We ran r²SCAN on SrLaPt2Sb2 (P-3m1) and found that its D_calc is 8.992 g/cm^3, its mean distance to the closest neighbouring atom is 2.874 Å, its cell parameter a is 4.535 Å, its c is 8.919 Å and its average nearest-neighbor distance at the 3-coordinate Pt site is 2.629 Å.
We ran r²SCAN on the rubidium aluminum selenide RbAlSe2 (R-3m, No. 166) and found that its D_calc is 4.462 g/cm^3, its mean distance to the closest neighbouring atom is 2.804 Å, its cell parameter a is 3.844 Å, its c is 23.60 Å and its average nearest-neighbor distance at the 6-coordinate Rb site is 3.386 Å.
When CdB2SiO6 (R-3, No. 148) is calculated with HSE, the D_calc is 4.686 g/cm^3, the mean distance to the closest neighbouring atom is 1.509 Å, the cell parameter a is 4.594 Å, the c is 15.01 Å and the average nearest-neighbor distance at the 6-coordinate Cd site is 2.332 Å.
When intermetallic HfScCo (Ima2, No. 46) is calculated with r²SCAN, the D_calc is 8.663 g/cm^3, the mean distance to the closest neighbouring atom is 2.649 Å, the mean Sc–neighbor distance (4 nearest neighbors) is 2.711 Å and the mean Hf–neighbor distance (4 nearest neighbors) is 2.659 Å.
When intermetallic CuPdZnGa (F-43m, No. 216) is calculated with r²SCAN, the D_calc is 9.342 g/cm^3, the mean distance to the closest neighbouring atom is 2.602 Å, the cell parameter a is 6.008 Å and the average nearest-neighbor distance at the 8-coordinate Cu site is 2.602 Å.
When the potassium gold silicide KAuSi2 (P4/mmm, No. 123) is calculated with HSE, the D_calc is 2.838 g/cm^3, the mean distance to the closest neighbouring atom is 2.538 Å, the cell parameter a is 5.049 Å, the c is 6.709 Å and the average distance from the Si site to its first coordination shell is 2.055 Å.
When the barium titanium nickel arsenide BaTiNiAs2 (I-4m2, No. 119) is calculated with r²SCAN, the D_calc is 6.007 g/cm^3, the mean distance to the closest neighbouring atom is 2.661 Å, the cell parameter a is 4.020 Å, the c is 13.47 Å and the average nearest-neighbor distance at the 8-coordinate Ba site is 3.441 Å.
When FeIr3 (P63/mmc) is calculated with r²SCAN (remark: not the ground state), the D_calc is 19.06 g/cm^3, the mean distance to the closest neighbouring atom is 2.663 Å, the cell parameter a is 5.415 Å, the c is 4.339 Å and the mean Fe–neighbor distance (12 nearest neighbors) is 2.685 Å. Measurements on FeIr3 (chengdeite, Pm-3m) find a density of 19.3 g/cm³ (X-ray density).